r²SCAN gives orthorhombic MgPd2 (space group Pnma) a mean atomic volume of 15.3 Å³/atom.
r²SCAN predicts that orthorhombic TiFe6Zn2Ga4 (space group Immm) has a mean atomic volume of 13.6 Å³/atom.
r²SCAN+rVV10 gives orthorhombic NaCrBr3 (space group Pnma) a calculated energy gap of 0.16 eV.
r²SCAN+U gives tetragonal MgCoO2 (space group I-42d) a formation energy from the elements of -2.06 eV per atom.